Simulation summary

Task: estimate the r2SCAN result for Ag2Ti4O9 [C2/m, #12].
Answer: average Bader charge of Ag 0.70 e, average Bader charge of Ti 2.30 e and average Bader charge of O -1.18 e